Formula; Method; Remark; log10 k_des(200 °C) in s⁻¹; log10 k_des(300 °C) in s⁻¹; log10 k_des(400 °C) in s⁻¹
adsorbed SiO on Rh(211); detailed balance with unit sticking on optB88-vdW//rev-vdW-DF2; the same calculation in rev-vdW-DF2 missed its lab check on binding energies; -22.9; -16.0; -11.2
MoO₂I₂* on Si-terminated Mo₅Si₃(110); detailed balance with unit sticking on optB88-vdW//rev-vdW-DF2; the same calculation in rev-vdW-DF2 missed its lab check on binding energies; -16.5; -10.4; -6.1